First-principles data

Calculations on GaMo<sub>4</sub>Se<sub>8</sub> (R3m) with DFT-r2SCAN yield an average volume of gallium atoms by Bader partitioning of 14.7 Å^3, an average volume of molybdenum atoms by Bader partitioning of 14.2 Å^3 and an average volume of selenium atoms by Bader partitioning of 24.7 Å^3.

Calculations on CaZnZr<sub>2</sub>N<sub>4</sub> (Cmcm) with DFT-r2SCAN yield a 3d orbital population per Zn atom (occupied states) of 9.9, a centroid of the occupied Zn 3d PDOS (E<sub>VBM</sub> = 0) of -6.58 eV, a 4d orbital population per Zr atom (occupied states) of 2.1, a centroid of the occupied Zr 4d PDOS (E<sub>VBM</sub> = 0) of -3.18 eV, a 2p orbital population per N atom (occupied states) of 4.4 and a centroid of the occupied N 2p PDOS (E<sub>VBM</sub> = 0) of -2.51 eV.

With DFT-HSE06, we obtain for ordered BiSb<sub>0.5</sub>As<sub>0.5</sub> (R-3m) a calculated band gap of 0.00 eV.

With DFT-r2SCAN, we obtain for BaAg(SO4)2 (P-1) an average Ag Bader charge of 1.19 e, an average Ba Bader charge of 1.72 e, an average S Bader charge of 4.04 e and an average O Bader charge of -1.37 e.

With DFT-r2SCAN, we obtain for AgMgCr<sub>2</sub>O<sub>8</sub> (C2/m) an effective mass of holes at 6° to the bc-plane normal of 5.1 m₀, a m<sub>h</sub>* (6° from c) of 12 m₀ and a b-axis hole effective mass of 38 m₀.

With r2SCAN+U, we obtain for CsSnMoF<sub>6</sub> (Imma) a critical temperature for antiferromagnetic order of 2.1 K, a magnetic transition temperature (MFA) of 2.9 K, a paramagnetic Curie–Weiss temperature of -2.5 K, a bandwidth of spin-wave excitations of 0.52 meV, a maximum spin wave speed c<sub>max</sub> of 0.30 km/s and a slowest magnon speed of 0.22 km/s.

Calculations on Sr<sub>3</sub>IrIn<sub>3</sub>Ge<sub>2</sub> (P-62m) with DFT-r2SCAN yield a closest Ir–In contact distance of 2.91 Å, a closest In–Ge contact distance of 2.94 Å and a closest Sr–Ir contact distance of 3.11 Å.

Calculations on zircon-type SmAsO<sub>4</sub> with DFT-HSE06 (remark: 4f levels left out) yield a calculated minimum direct energy gap of 6.09 eV.